Computed values

Calculations on the molecular O2 interstitial defect in a-InGaZnO4 cooled at a rate of 3 K ps⁻¹ (averaged over sites lining the voids) with HSE06 (relaxed in HSE06) (remark: a learned potential made the glass; not checked against measurements, and a related check on crystals missed) yield a transition level below conduction band (0/-2) of 0.57 eV, a transition level below conduction band (0/-1) of 0.68 eV and a transition level below conduction band (-1/-2) of 0.46 eV.